Calculated properties

NbN [Fm-3m], under a constant hydrostatic pressure of 4 GPa, in tension along [111], other stresses relaxed, stress and strain counted from the hydrostatic state
functional: r2SCAN
remark: in r2SCAN the structure is unstable, or nearly so, even before it's strained
enthalpy change ΔH at a tensile strain of 60%: 2173.0 meV atom⁻¹